gaseous ScCl2(OMe), name: dichloro(methoxo)scandium by ωB97X-D3(BJ) → zero-point vibrational energy 1.205 eV, lowest vibrational frequency in the harmonic approximation 54 cm-1, highest normal-mode frequency (harmonic) 3120 cm-1